First-principles data

Q: What does r2SCAN+rVV10 give for the band of the rock of CH3 bonded to In (mixed with the motion of the slab's own bonds; 3 modes per cell) at the reacting site after the step O-SiMe3* + InMe3 → O-InMe2* + SiMe4 (earlier: SiMe3(NMe2) binds at O-H and loses NMe2 as HNMe2) on α-cristobalite SiO2(101) with 4.9 single silanols per nm² (1.6 nm² cell) (remark: such values missed their lab check in r2SCAN+rVV10; the product may have lower forms; less sure, as it couples to atoms that were held)?
A: The intensity-weighted band centre (harmonic) is 736 cm^-1 and the harmonic vibrational frequency upon H-to-D isotopic substitution is 561 cm^-1.